First-principles data

Q: What does HSE give for a complex of a Li interstitial and a Fe substitutional on Ga (Li(i)–Fe(Ga)) in alpha-gallium nitride (charge 0, spin 2, about Cs symmetry, nucleus: Ga with 4 N at 1.91 to 1.97 Å, 3.19 Å from the atom with the most spin)?
A: The ⁶⁹Ga nuclear quadrupole coupling eQV_zz/h is -7.61 MHz, the η_Q is 0.34, the integrated spin magnetization in the atom's Voronoi volume is 0.007 electrons, the N_s↑ − N_s↓ in the atom's PAW sphere is 0.002 electrons, the integrated p spin density inside the atomic PAW sphere is 0.003 electrons and the atomic d spin population ρ_d (PAW sphere) is 0.002 electrons.